{"compound": "MgO", "space_group": "No. 225", "system": "fully relaxed (111)[11̄0] shear deformation", "method": "r²SCAN", "remark": "past the first instability in r2SCAN", "bond distance r_Mg–O (bond with the largest elongation, shear strain 17.5%) [angstrom]": 2.317, "bond distance r_Mg–O (bond with the largest elongation, shear strain 21%) [angstrom]": 2.373, "bond distance r_Mg–O (bond with the largest elongation, shear strain 24.5%) [angstrom]": 2.433, "bond distance r_Mg–O (bond with the largest elongation, shear strain 26.2%) [angstrom]": 2.463, "bond distance r_Mg–O (bond with the largest elongation, shear strain 28%) [angstrom]": 2.497, "bond distance r_Mg–O (bond with the largest elongation, shear strain 31.5%) [angstrom]": 2.563}